Computed values

the reaction Cu(hfac)(vtms)* + H* → Cu(vtms)* + Hhfac* on Al/Cu-terminated θ-CuAl2(101) (Hhfac: hexafluoroacetylacetone (enol), hfac: hexafluoroacetylacetonate, vtms: vinyltrimethylsilane, SiC5H12) was studied in harmonic transition-state theory on rev-vdW-DF2 (remark: this method missed its lab check on barriers; only an estimate, as no saddle converged), where its log10 of the forward rate coefficient in s⁻¹ per surface site at 200 °C, for unit coverages of the reactants equals 5.9, its log10 of the forward rate coefficient in s⁻¹ per surface site at 300 °C, for unit coverages of the reactants equals 7.2, its log10 of the forward rate coefficient in s⁻¹ per surface site at 400 °C, for unit coverages of the reactants equals 8.1 and its base-10 logarithm of the per-site reverse rate constant in s⁻¹ at 300 °C and unit coverages equals 5.7.
An O atom (neighbours Zn at 1.91 Å (which has 4 O), Zn at 1.96 Å (5 O), Zn at 2.03 Å (4 O), Zn at 2.05 Å (4 O); 2.58 Å from the defect) at interstitial H (charge -1; as H on metal; nearest metals Zn at 1.8 Å, Zn at 1.8 Å, Zn at 2.5 Å, Zn at 2.7 Å and In at 3.0 Å) in amorphous In-Ga-Zn oxide (In:Ga:Zn = 1:1:2) was studied in r²SCAN (remark: such values missed their lab check; a learned potential made the glass; usually not the lowest form at this charge; the sign means little, as η is near 1), where its ¹⁷O quadrupolar coupling constant C_Q equals 1.82 MHz and its EFG tensor asymmetry equals 0.96.
Within HSE, La_Hf in ferroelectric orthorhombic HfO2 (charge 0, spin 1/2, about C1 symmetry, nucleus: O with 1 O at 2.08 Å, 2 Hf at 2.09 to 2.10 Å and 1 La at 2.32 Å, with the most spin) (remark: a lower, rearranged state exists; the electron may be partly the host's own) is found to have a p contribution to the site's PAW-sphere spin magnetisation of 0.459 electrons.
An O atom (bonded to 2 In and 2 Zn at 1.92 to 2.21 Å) in amorphous InZnO_x (In/Zn = 2/1) (quenched sample no. 3, free of defects) was studied in LAK on r²SCAN geometries (remark: such values missed their lab check; a learned potential made the glass), where its ¹⁷O quadrupolar coupling constant C_Q equals 1.58 MHz.
The (N_O + Ca_Y) complex in C-type Y2O3 (charge +1, spin 1/2, on the Y site with 6 O at a mean 2.28 Å, about C1 symmetry, nucleus: O with 4 Y at 2.22 to 2.35 Å, 3.01 Å from the atom with the most spin) was studied in PBEsol on HSE06 geometries (remark: the sign means little, as η is near 1), where its oxygen-17 quadrupole coupling constant (QCC) equals -0.57 MHz.
The (Ge_Si + Au_Si) complex in diamond cubic Si (space group Fd-3m) (M_tot = 2 μ_B at q = +1, M_tot = 3 μ_B at q = 0) was studied in DD-r²SCAN (remark: the spin is unsure; such values missed their lab check), where its Franck–Condon energy E_FC in final charge state +1, from the ground-state geometry of initial charge state 0 equals 0.08 eV, its electron–phonon coupling strength (Huang–Rhys factor) in charge state +1, from the geometry of charge state 0 equals 4.0, its ħω_eff, charge state q = +1, along the +1/0 configuration coordinate equals 20 meV, its Franck–Condon energy E_FC in final charge state 0, from the ground-state geometry of initial charge state +1 equals 0.09 eV, its electron–phonon coupling strength (Huang–Rhys factor) in charge state 0, from the geometry of charge state +1 equals 4.3 and its ħω_eff, charge state q = 0, along the +1/0 configuration coordinate equals 20 meV.
As on N's site next to Zn on Ga's site in wurtzite GaN (space group P63mc) (in its lowest form at each charge) was studied in HSE (remark: the spin is unsure; not checked against measurements), where its lowest principal value of the elastic dipole tensor for q = +1, E_F = E_VBM (positive = expansive) equals 12.7 eV, its P_2 (principal elastic dipole components ordered P_1 ≤ P_2 ≤ P_3, positive = expansive), q = +1, E_F = E_VBM equals 24.5 eV and its largest principal value of the elastic dipole tensor in charge state +1 with the Fermi level at the VBM (positive for lattice expansion) equals 24.8 eV.
Within PBEsol on HSE06 geometries, Pd_Zr in baddeleyite (ZrO2) (charge -3, spin 1/2, about C1 symmetry, nucleus: Zr with 7 O at 2.06 to 2.32 Å, 2.93 Å from the atom with the most spin) is found to have a Voronoi spin population of the atom of -0.002 electrons.
Within rev-vdW-DF2, the reaction CpH* → (Cp)* + H* on Si-terminated HfSi(210) (axes b < c < a) (remark: not checked against measurements) is found to have a reaction energy E_rxn, non-interacting separate adsorbates of -0.66 eV.
Within harmonic transition-state theory on optB88-vdW//rev-vdW-DF2, bond scission in CH3C(CH2)(CH3)N* yielding CH3C(CH2)CH3* + N* on Si-terminated Mo3Si(110) after adsorption of an additional 14.8 Si atoms nm⁻² (lateral cell area: 1.35 nm²) (remark: the same calculation in rev-vdW-DF2 missed its lab check on clean surfaces' barriers; the surface itself rearranges; an adsorbed state may be short-lived; the layer has a lower arrangement that the search missed; the layer rearranges into a lower form than its reference; the barrier may be too low, as DFT didn't follow the whole path) is found to have a log10(k_1/s⁻¹), forward step, T = 200 °C of 5.2, a log10(k_1/s⁻¹), forward step, T = 300 °C of 6.9 and a log10(k_1/s⁻¹), forward step, T = 400 °C of 8.0.
Within r²SCAN+rVV10, the reaction Si-O + HBr → Si-Br + H-O of one molecule with one Si-O bond in La2Si2O7 in non-crystalline form (for one 1.61 Å Si–O bond chosen for a low-energy transition state, attacked Si bonded to 4 O, leaving O bonded to 1 Si and 2 La at 97° and 113° to that bond) (remark: a learned potential made the glass; other bonds change too; the molecule splits at another bond first; the attacked bond doesn't fully break) is found to have a zero-point vibrational energy correction to the reaction energy (isolated molecule and bare glass as reactants) of 0.16 eV.
Within r²SCAN+rVV10, a loss peak (mostly the umbrella of CH3 bonded to N) in the infrared difference spectrum (after less before, reacting groups only, field normal to the surface, 20 cm-1 line width) of the step NMe2* → NMe* + CH3* (earlier: NMe2 is adsorbed alone) on Mo(110) with no preadsorbed species (A_cell = 1.1 nm²) (remark: not checked against measurements; the product may have lower forms) is found to have an integrated IR intensity of a single line as high as the loss peak, per cell of 1.2 km/mol.
the WCl6/HCHO thermal ALD process for W on W(110) (doses: 10 Pa for 2 s then 100 Pa for 10 s, with 5 s purges) was studied in a mean-field microkinetic model on rev-vdW-DF2 (worse than guessing on published processes) (remark: this model missed its lab check; saturation is unsure, as dense layers rebuild the surface; no growth of W, with solid WCl4 favoured; that may be false, as this functional puts deposition too far uphill), where its net W GPC at 100 °C equals 0.00 atoms/nm².
The reaction O-GaEt2* + O3 → O-GaEt(OOOEt)* (oxidant's insertion; following O-H* + GaEt3 → O-GaEt2* + C2H6; the grafted Ga is bonded to one O and one OH of the surface) on β-Ga2O3(010), hydroxylated, terminal OH 5.8 nm⁻², bridging OH 5.8 nm⁻² (lateral cell area of 1.37 nm²) was studied in HSE06-D3(BJ)//r²SCAN+rVV10 (remark: not checked against measurements), where its energy of the product relative to the separated reactants equals -3.60 eV.
Within TASK, Al on Si's site with added H near the interface of nitrided SiO2 on the polar faces of 4H-SiC (0.5 Å into the 4H-SiC from interface 1, the Si face, (0001), of 4H-SiC against nitrided SiO2) (remark: one site in one model; a metastable level in HSE06; the same calculation in HSE06 missed its lab check) is found to have a position of the -1/-2 charge transition level relative to the valence-band maximum of 4H-SiC of 1.32 eV.
Within r²SCAN+rVV10, the removal of one surface atom as CCl4(g) on 4H-SiC(000-1) surface with every top C atom bearing one H, once 6.1 HCl/nm² have been adsorbed (A = 0.98 nm² per surface cell) (remark: not checked against measurements; a rebuilt layer, which a real surface needn't reach; an upper bound; on the hexagonally stacked one of this polytype's two terraces) is found to have an E_rem, lowest value among the sites found, any ligands sourced from the surface of 10.46 eV.
The etch step (*Ge)GeH(OH)2 + HF(g) + H2O(g) → *GeH + GeHF(OH)2(g) + H2O(g) (HF breaking the last Ge-Ge back bond, with H2O as the proton's relay) on Ge(111) surface with each topmost Ge atom bonded to one H atom (1.25 nm² slab model) was studied in r²SCAN+rVV10 (remark: its k-points omit Γ, so the gap may be too wide), where its theoretical band gap of the thin slab before the reaction step, including surface states equals 1.49 eV and its theoretical E_LUMO − E_HOMO of the reacted thin slab (surface states counted, any gas product removed) equals 1.49 eV.
The band of the bend of OH bonded to Al (one mode per cell) on hydroxylated α-Al2O3(0001) (5.1 terminal OH/nm², 5.1 bridging OH/nm²) (A_cell = 1.4 nm²) was studied in rev-vdW-DF2 (remark: such values missed their lab check in r2SCAN+rVV10), where its harmonic vibrational wavenumber ν̃ equals 672 cm^-1.
Within r²SCAN, an H atom (of a hydroxyl; nearest O at 0.977 and 2.03 Å; its O has In at 2.11 Å (which has 5 O), In at 2.46 Å (6 O), In at 2.51 Å (5 O)) at interstitial H (charge -1; as a hydroxyl; nearest metals In at 2.6 Å, Ga at 2.8 Å, In at 2.9 Å, Ga at 3.0 Å and In at 3.1 Å) in amorphous 2:3:1 indium-gallium-zinc oxide (remark: such values missed their lab check, which had only other elements; a learned potential made the glass; metals trap two of the electrons, and in HSE06 such forms are almost never as stable as charge +1; includes a lasting rearrangement of the glass) is found to have a quadrupolar coupling C_Q(²H) of 0.261 MHz and an EFG tensor asymmetry of 0.06.
Within r²SCAN+rVV10//rev-vdW-DF2, the reaction Rh(EtCp)(cod)* → Rh(cyclo[C(CHCH3)CHCHCHCH])(cod)* + H* on Rh(211) precovered with 11.2 H per nm² (1.78 nm² cell, cod: 1,5-cyclooctadiene) (remark: the same calculation in rev-vdW-DF2 missed its lab check on clean surfaces' barriers; an adsorbate's ring lies on the surface, and has nearly left its metal; the slab's lower magnetic state isn't used) is found to have an activation energy from the adsorbed reactant of 0.65 eV.
The reaction O-AlMeCl* + H → O-AlCl(CH2)* + H2 (hydrogen abstraction by a radical; following O-H* + AlMe2Cl → O-AlMeCl* + CH4; the grafted Al is bonded to one O and one OH of the surface) on OH-terminated α-cristobalite SiO2(101) with 4.9 OH nm⁻² as single silanols (lateral cell size 1.63 nm²) was studied in RPBE//r²SCAN+rVV10 (remark: not checked against measurements), where its barrier height ΔE‡ referenced to the adsorbed reactant state equals 0.16 eV, its barrier height measured from the separated reactants equals 0.20 eV, its transition-state energy relative to the adsorbed products equals 0.36 eV and its overall energy barrier including desorption (largest rise from any state to a subsequent one) equals 0.20 eV.
Within r²SCAN, an In atom (bonded to 6 O; 3.88 Å from the defect) at an O vacancy (charge 0; the missing O was bonded to 1 In and 2 Ga; nearest metals Ga at 1.6 Å, In at 1.7 Å, Ga at 1.9 Å, Ga at 3.0 Å and Ga at 3.4 Å) in amorphous InGaO_x (In/Ga = 1/2) (remark: such values missed their lab check, which had only other elements; a learned potential made the glass) is found to have a ¹¹⁵In nuclear quadrupole coupling constant (C_Q) of -254 MHz and an EFG tensor asymmetry of 0.59.
HfCp(NMe2)3 adsorbed on bare RuO2(110) (coverage 0.85 per nm², reacted: split into HfC6H18N3 (on O and Ru) and C5H5 (on Ru), 5 Hf-C bonds opened) was studied in vdW-DF2 (remark: the same calculation in r2SCAN+rVV10 missed its lab check; other products may be lower), where its reactive adsorption energy from the gas (negative if exothermic) equals -4.18 eV.
a parallel bilayer of GaSe in AbbA BccB stacking (under a vertical pressure of 1 GPa, sites lettered from the bottom, anions in capitals) was studied in HSE06 on r²SCAN+rVV10 geometries (remark: not checked against measurements), where its avg. ESP at upper-layer atoms minus avg. ESP at lower-layer atoms equals -23.5 mV.